Computed values

zinc-blende BeO by DFT-LDA (remark: without LO-TO splitting) → ω_max(Γ) 748 cm⁻¹; vs expt.: BeO (bromellite, P63mc): highest zone-centre phonon 1097 cm⁻¹ (Raman)
hexagonal MoPtSe₄ (No. 187) by DFT-LDA → DOS near EF (about ±0.2 eV) 0.518 states/eV per atom
orthorhombic MoRh (No. 65), same cell size and shape as VRh by r2SCAN+D3(BJ) → calculated energy gap 0.00 eV; vs expt.: unstrained MoRh (phase not stated): band gap 0 eV (a metal, no gap)
CdZn3Te4 (R3m) by GGA-PBEsol (remark: without LO-TO splitting) → ω_max(Γ) 193 cm⁻¹
monoclinic ZnWO₄ by evGW0@r2SCAN → calculated energy gap 4.93 eV
hexagonal NbIrCo (No. 194) by r2SCAN meta-GGA → atomic volume 13.8 Å^3/atom
orthorhombic RuGe (No. 62) by OFR2 → atomic volume 14.6 Å^3/atom
AlAgSeS (P3m1) by r2SCAN+SOC → formation energy -0.73 eV per atom
cubic CaMnCr₄Se₈ (No. 216), uniaxial strain ε = -0.5% along [111] by HSE06 hybrid DFT → highest spin moment of any atom 4.554 Bohr magnetons, total energy per atom referenced to zero strain 0.128 meV atom⁻¹, σ (uniaxial, tension positive) -0.354 GPa
quaternary Heusler VFeCoSi by DFT-LDA → formation energy -0.56 eV per atom
tetragonal Pt₃Pd (No. 139) by r2SCAN meta-GGA → lowest zone-center optical phonon frequency (negative if imaginary) 104.2 cm⁻¹
triclinic CaAg₂SiSeS₃ (No. 1) by HSE06 hybrid DFT → formation energy -0.89 eV per atom
tetragonal YPt₃Ga₄ (No. 123) by GGA-PBEsol → formation energy -0.78 eV per atom
Pb5S2SeTe2 (C2/m) by MACE-MPA-0 (machine-learned potential) → formation energy -0.48 eV per atom
cubic ScZrGa₄ (No. 216) by GGA-PBEsol → Drude ħω_p (rms average over x, y and z) 2.399 eV, (ρλ)_avg over directions 27.06 10⁻¹⁶ Ω m², Voigt-Reuss-Hill Poisson ratio ν_VRH 0.215, longitudinal wave velocity of the polycrystalline aggregate 5.548 km s⁻¹, polycrystalline transverse sound velocity 3.343 km s⁻¹, θD from the mean sound velocity 430.1 K
La5YSnSiC2 (Immm) by HSE06 hybrid DFT → atomic volume 26.9 Å^3/atom
rhombohedral Cu₃VS₃Se (No. 160), uniaxial strain ε = -0.75% along [112̄0] by GGA-PBEsol → atomic volume 19.2 Å^3/atom
rhombohedral W₄Pt (No. 166), same cell size and shape as V₄Pt by GGA-PBEsol → calculated energy gap 0.00 eV
HfAuGa (F-43m) by GGA-PBEsol → atomic volume 19.8 Å^3/atom
orthorhombic InNbO₄ (No. 30) by r2SCAN+D3(BJ) → calculated energy gap 3.84 eV
TiMo2S5Se (P3m1) by GGA-PBEsol → DOS near EF (about ±0.2 eV) 0.203 states/eV per atom
V5Pd (Cmmm), at 1.5 GPa by r2SCAN+SOC → DOS near EF (about ±0.2 eV) 0.849 states/eV per atom
trigonal TlHgRhI₆ (No. 149) by PET-MAD-S 1.6 (machine-learned potential) (remark: without LO-TO splitting) → ω_max(Γ) 191 cm⁻¹
orthorhombic Y₂AuGe (No. 38) by PET-OMat-S (machine-learned potential) → atomic volume 24.0 Å^3/atom
tetragonal Na₂GeMoN₄ (No. 82), uniaxial strain ε = -0.8% along [001] by r2SCAN meta-GGA → lattice parameter a 5.249 angstrom, length of lattice vector c 8.191 angstrom, ρ 3.983 g cm⁻³, mean nearest-neighbor separation 2.000 angstrom, shortest Ge nearest-neighbour distance 1.842 angstrom, largest Ge–ligand distance in the first coordination shell 1.842 angstrom
Ti3Pt2Al (P4/mmm) by GGA-PBEsol → atomic volume 15.2 Å^3/atom
tetragonal InAlGe₂ (No. 123) by BEEF-vdW → formation energy 0.19 eV per atom
tetragonal Si₇C (No. 115), (110) in-plane biaxial strain of -0.8% by r2SCAN meta-GGA → lattice parameter a 3.645 angstrom, length of lattice vector c 10.34 angstrom, ρ 2.521 g cm⁻³, mean nearest-neighbor separation 2.209 angstrom, shortest Si nearest-neighbour distance 2.068 angstrom, largest Si–ligand distance in the first coordination shell 2.300 angstrom
triclinic CdAl₂SeTe₃ (No. 1), uniaxial strain ε = +1.5% along [010] by DD-RSH-CAM → calculated energy gap 2.71 eV
monoclinic CsRb₂NbSe₃Te (No. 8), uniaxial strain ε = +2% along [010] by PET-OMat-S (machine-learned potential) → atomic volume 42.0 Å^3/atom
orthorhombic AlGa₃AsSb₃ (No. 25) by r2SCAN meta-GGA → mh* (harmonic average over directions) 0.108 m0
CsRbAu2I2F4 (Cm) by GGA-PBEsol → lowest zone-center optical phonon frequency (negative if imaginary) 18.04 cm⁻¹